Task: estimate the r²SCAN+rVV10 result for CsNdZnTe3 (Cmcm).
Answer: m_h* along a 0.19 mₑ, m_h* (∥ b) 2.0 mₑ and c-axis hole mass m_h,c 2.1 mₑ

Task: estimate the r²SCAN+rVV10 result for Na2PuCdSb2 (Pmc21).
Answer: DOS(E_F) 0.31 per eV per atom

Q: What does r2SCAN give for Sr2Rh3Zn (R-3m)?
A: The nearest-neighbour Rh–Zn distance is 2.66 Å and the nearest-neighbour Sr–Rh distance is 3.10 Å.

Task: estimate the r²SCAN+U result for MgNi2O4 (P-1).
Answer: DOS effective mass m_d* of the conduction band 6.1 mₑ, effective density of states in the conduction band at room temperature 3.8e+20 cm⁻³, energy offset of the next same-spin conduction band 0.33 eV, effective mass (holes) 2.8 mₑ, valence band DOS mass 3.2 mₑ and N_V (300 K) 1.5e+20 cm⁻³